r2SCAN+rVV10 run on polar orthorhombic (Pca21) ZrO2 with Mg on 3.12% of the cation sites and compensating vacancies on 1.56% of the O sites, (001) film at -3% biaxial strain, one quasi-random Zr31MgO63 cell, lowest unconstrained path found for polarization reversal in 32 formula units (remark: not checked against measurements; the path passes a structure below both polar states) finished: ferroelectric switching barrier = 22.9 meV per formula unit
r2SCAN+rVV10 run on Al-doped antipolar orthorhombic Pbca ZrO2 with 6.25% Al on the cation sites and 1.56% charge-compensating O vacancies on the O sites, clamped to the polar phase's (111) plane at +3% biaxial strain, in its own lowest orientation, one quasi-random Zr30Al2O63 cell finished: ECN of Al = 4.0, mean bond length around Al = 1.847 Å, ECN of Zr = 6.6, mean bond length around Zr = 2.157 Å, ECN of O = 3.2, mean bond length around O = 2.133 Å
HSE06 ΔSCF on r2SCAN+rVV10 geometries run on dried amorphous SiO2 substrate with exposed, strained silicon sites and 1.4 × 10¹⁴ free OH groups per cm², C atom (bonded to 2 H and 2 C; C-C 1.53 Å; one of 2 alike) of intact adsorbed HexSH, coverage 0.69 per nm² (remark: its lab check passed, but had no case like this; one small patch, and a learned potential made the glass; the surface is metastable, as it has a lower form) finished: carbon 1s ionisation energy referred to the adsorbate-free surface's vacuum level after calibration against a single measured line = 290.81 eV
HSE06-D3//r2SCAN+rVV10 run on ZrCl4/m-HfO2(001) (clean surface), coverage 0.95 per nm², intact (remark: not checked against measurements; partly dissociated, with a bond stretched by over 18%; the surface is metastable, as it has a lower form; a bond of the surface opens) finished: ΔE_ads (negative means binding) = -4.71 eV